Computed values

Within PBEsol, a neutral Y vacancy in SrCa2YPt (P4/mmm) (30-atom cell, from the pure elements) is found to have a defect formation energy of 1.53 eV.
Within HSE06, a neutral As-on-Si antisite in Ti2SiAs3 (P-4m2) (48-atom cell, from the pure elements) (remark: doubtful: it includes the strain energy of another functional's geometry) is found to have a defect formation energy of 0.32 eV.
A neutral Cu interstitial in Ba2CuAuO4 (P4/mmm) (32-atom cell, from the pure elements) was studied in PBEsol (remark: doubtful), where its defect formation energy equals 0.06 eV.
A neutral Al vacancy in In4AlSb5 (I-4) (40-atom cell, from the pure elements) was studied in PBEsol (remark: doubtful), where its defect formation energy equals 1.98 eV.
Within optB86b-vdW, a neutral Au interstitial in Sr2Au3Sn4Ge (P-4m2) (30-atom cell, from the pure elements) (remark: doubtful: it includes the strain energy of another functional's geometry) is found to have a defect formation energy of 1.04 eV.
Within PET-OMAD-S (machine-learned potential), a neutral Sr vacancy (VSr) in Sn4InSr (Immm) (supercell size: 24 atoms, reference: pure elements) is found to have a defect formation energy of 2.66 eV.
Within r2SCAN, neutral antisite Sr on the Sb sublattice (SrSb) in Sr2SbSnAs (P-1) (supercell size: 30 atoms, reference: pure elements) is found to have a defect formation energy of 1.28 eV.
Neutral antisite Ga on the Al sublattice (GaAl) (5-fold site) in ordered CaGa2.5Al1.5 (P-4m2) (supercell size: 30 atoms, reference: pure elements) was studied in PET-OMat-S (machine-learned potential), where its defect formation energy equals -0.28 eV.
Within r2SCAN, a neutral Ga vacancy in Ba2PtGa (R3m) (28-atom cell, from the pure elements) is found to have a defect formation energy of 1.00 eV.
Within HSE06+D3(BJ), the neutral B self-interstitial (B_i) in VB2F8 (C2/m) (supercell size: 33 atoms, reference: pure elements) (remark: doubtful: it includes the strain energy of another functional's geometry) is found to have a defect formation energy of 3.68 eV.
Neutral interstitial Cu (Cu_i) in AgFr2F6 (Fm-3m) (supercell size: 36 atoms, reference: pure elements) was studied in r2SCAN-L (remark: doubtful: it includes the strain energy of another functional's geometry), where its defect formation energy equals -6.48 eV.
Within r2SCAN+rVV10+SOC, a neutral Sc vacancy (next to 1 S and 5 Se) in Sc4SSe5 (C2/m) (30-atom cell, from the pure elements) (remark: doubtful: it includes the strain energy of another functional's geometry) is found to have a defect formation energy of 6.55 eV.
A neutral Mn-on-Fe antisite in Mn3Fe3Ge2 (P-6m2) (24-atom cell, from the pure elements) was studied in HSE06 (remark: doubtful: it includes the strain energy of another functional's geometry), where its defect formation energy equals 0.20 eV.
A neutral Zn vacancy (VZn) in Zn2Si3O8 (C2/m) (supercell size: 26 atoms, reference: pure elements) was studied in SevenNet-l3i5 (machine-learned potential), where its defect formation energy equals 4.33 eV.
Within r2SCAN, the neutral Y self-interstitial (Y_i) in Al6Y (P4/nbm) (28-atom cell, Al-rich growth conditions) is found to have a defect formation energy of 0.54 eV.
Within r2SCAN, a neutral Ru vacancy (VRu) in PdRuZr4 (P4/mmm) (supercell size: 24 atoms, reference: pure elements) is found to have a defect formation energy of 1.91 eV.
A neutral Pd vacancy (VPd) in PdTe2 (Pnma) (24-atom cell, Te-rich growth conditions) was studied in MACE-MPA-0 (machine-learned potential), where its defect formation energy equals 0.33 eV.
Within HSE06, a neutral Se vacancy (VSe) (site 4 of 4) in Cr5NaSe8 (C2/m) (supercell size: 28 atoms, reference: pure elements) (remark: doubtful: it includes the strain energy of another functional's geometry) is found to have a defect formation energy of 1.74 eV.
Within PBEsol, a neutral W vacancy (VW) in WCoMg2O6 (R3) (supercell size: 40 atoms, reference: pure elements) is found to have a defect formation energy of 7.09 eV.
Within PET-OMat-S (machine-learned potential), neutral interstitial H (H_i) in Ni8Ge (I4/mmm) (27-atom cell, Ge-rich growth conditions) is found to have a defect formation energy of -0.08 eV.
A neutral Ga vacancy (VGa) in Ga2Pd4YCa (P-6m2) (supercell size: 32 atoms, reference: pure elements) was studied in PBEsol, where its defect formation energy equals 2.47 eV.
Within LDA, neutral interstitial O (O_i) in RuCr3V4 (Pmmm) (supercell size: 32 atoms, reference: pure elements) (remark: doubtful: it includes the strain energy of another functional's geometry) is found to have a defect formation energy of -3.77 eV.
Within LDA, a neutral Hf vacancy (VHf) (6-fold site) in AlHf3C2 MAX phase (P6_3/mmc) (supercell size: 36 atoms, reference: pure elements) (remark: doubtful: it includes the strain energy of another functional's geometry) is found to have a defect formation energy of 8.33 eV.
Within PBEsol, a neutral N-on-C antisite in Nb2MoCN2 (P3m1) (24-atom cell, from the pure elements) is found to have a defect formation energy of -1.25 eV.
Neutral antisite Ti on the Ga sublattice (TiGa) in GaTi4SiC2 (P-6m2) (supercell size: 32 atoms, reference: pure elements) was studied in LDA (remark: doubtful: it includes the strain energy of another functional's geometry), where its defect formation energy equals 1.56 eV.
A neutral Ta vacancy (VTa) in Ta2ZnN4 (Fd-3m) (supercell size: 28 atoms, reference: pure elements) was studied in vdW-DF-cx (remark: doubtful: it includes the strain energy of another functional's geometry), where its defect formation energy equals 11.06 eV.
Neutral interstitial O (O_i) in SnCaBr4 (C2/m) (supercell size: 36 atoms, reference: pure elements) was studied in rVV10, where its defect formation energy equals -0.06 eV.
Within PBEsol, a neutral Se vacancy (VSe) (next to 3 Cd and 3 Pb) in SnCdPb2Se4 (R-3m) (supercell size: 32 atoms, reference: pure elements) is found to have a defect formation energy of 2.22 eV.
Within PET-MAD-S 1.6 (machine-learned potential), a neutral Al vacancy (VAl) in Al2GaAs2Sb (Imm2) (supercell size: 30 atoms, reference: pure elements) is found to have a defect formation energy of 3.69 eV.
Within r2SCAN, a neutral Hg vacancy (VHg) in Hg3BeTe4 (P-43m) (supercell size: 32 atoms, reference: pure elements) (remark: doubtful) is found to have a defect formation energy of 1.32 eV.
A neutral Cr vacancy in MnCr2TeO8 (Cmmm) (24-atom cell, from the pure elements) was studied in r2SCAN+rVV10 (remark: not the ground state), where its defect formation energy equals 7.83 eV.
A neutral Br vacancy (VBr) in Ba4SbSe2Br (I4/mmm) (supercell size: 32 atoms, reference: pure elements) was studied in PET-OMat-S+D3(BJ) (machine-learned potential), where its defect formation energy equals 4.48 eV.